a parallel bilayer of CdI2-type CaBr2 in AbC AbC stacking, sites lettered from the bottom, anions in capitals by r²SCAN+rVV10 -> interlayer spacing between the facing atomic planes 3.157 Å, interlayer shear mode of rigid layers 15.2 cm-1, interlayer breathing mode of rigid layers 29.2 cm-1
a bilayer of GaSe-type Ga2SSe (S-Ga-Ga-Se from the bottom) on SnS2 in AbC AbbA stacking, sites lettered from the bottom, anions in capitals, strained to a common lattice by LDA (remark: not checked against measurements) -> interlayer spacing between the facing atomic planes 2.850 Å, electrostatic potential step (vacuum above minus below) 279.3 mV, interlayer shear mode of rigid layers 19.8 cm-1, interlayer breathing mode of rigid layers 29.7 cm-1
PtSSe-on-PtS₂ bilayer, AbC AbC stacked, with the PtSSe layer ordered Se-Pt-S upward, sites lettered from the bottom, anions in capitals, strained to a common lattice by optB86b-vdW (remark: not checked against measurements; sensitive to the choice of valence shells) -> interlayer spacing between the facing atomic planes 2.695 Å
bilayer of α-In2Se3-type Ga2Te3 (fourfold side up) on α-In2Se3-type Ga2Te3 (fourfold side down) in AbBcA AbCcA stacking, sites lettered from the bottom, anions in capitals by rev-vdW-DF2 (remark: not checked against measurements; rough, as the gap is nearly or fully closed; a layer's own planes slip at some shifts, so it may keep its form only by symmetry; sensitive to the choice of valence shells) -> interlayer spacing between the facing atomic planes 4.052 Å
bilayer of MoSiGeN4 (N-Si-N-Mo-N-Ge-N from the bottom) on MoSi2N4 in AbBcBbA BcCaCcB stacking, sites lettered from the bottom, anions in capitals, strained to a common lattice by optB86b-vdW (remark: not checked against measurements) -> interlayer spacing between the facing atomic planes 2.983 Å, electrostatic potential step (vacuum above minus below) -417.5 mV, interlayer shear mode of rigid layers 17.4 cm-1, interlayer breathing mode of rigid layers 31.6 cm-1
a bilayer of α-In2Se3-type In2Te3 (fourfold side down) on α-In2Se3-type In2Te3 (fourfold side up) in AcBbA BcCaB stacking, sites lettered from the bottom, anions in capitals by optB86b-vdW (remark: not checked against measurements; a layer's own planes slip at some shifts, so it may keep its form only by symmetry; sensitive to the choice of valence shells) -> interlayer spacing between the facing atomic planes 3.216 Å
stack of two α-In₂Se₃-type Al₂Se₃ quintuple layers in the AcBbA BcCaB configuration with their tetrahedrally coordinated sides toward the van der Waals gap, sites lettered from the bottom, anions in capitals by optB86b-vdW (remark: not checked against measurements; sensitive to the choice of valence shells) -> interlayer spacing between the facing atomic planes 3.292 Å
a bilayer of HfSSe (Se-Hf-S from the bottom) on SnS2 in AbC AcB stacking, sites lettered from the bottom, anions in capitals, strained to a common lattice by LDA (remark: not checked against measurements) -> interlayer spacing between the facing atomic planes 2.931 Å, electrostatic potential step (vacuum above minus below) 178.9 mV, interlayer shear mode of rigid layers 14.8 cm-1, interlayer breathing mode of rigid layers 32.4 cm-1
heterobilayer of parallel GaSe-type InS stacked on SnSe₂ in the AbC AbbA configuration, sites lettered from the bottom, anions in capitals, strained to a common lattice by rev-vdW-DF2 (remark: not checked against measurements; sensitive to the choice of valence shells) -> interlayer spacing between the facing atomic planes 2.939 Å
2L In₂S₃ (α-In₂Se₃ type, fourfold sides outward, AbBcA BaCcB), at -4% biaxial strain, sites lettered from the bottom, anions in capitals by rev-vdW-DF2 (remark: not checked against measurements; a layer's own planes slip at some shifts, so it may keep its form only by symmetry) -> interlayer spacing between the facing atomic planes 2.966 Å, electrostatic potential step (vacuum above minus below) 12.6 mV, interlayer shear mode of rigid layers 13.8 cm-1, interlayer breathing mode of rigid layers 25.3 cm-1, mean electrostatic potential at the upper layer's atoms minus the lower's 12.5 mV
a bilayer of GaSe-type Ga2SSe (S-Ga-Ga-Se from the bottom) on H-MoTe2 in AbA BaaB stacking, sites lettered from the bottom, anions in capitals, strained to a common lattice by optB86b-vdW (remark: not checked against measurements; sensitive to the choice of valence shells) -> interlayer spacing between the facing atomic planes 3.315 Å
bilayer of BiTeCl (Te-Bi-Cl from the bottom) in AbC AbC stacking, sites lettered from the bottom, anions in capitals by rev-vdW-DF2 (remark: not checked against measurements; sensitive to the choice of valence shells) -> interlayer spacing between the facing atomic planes 2.949 Å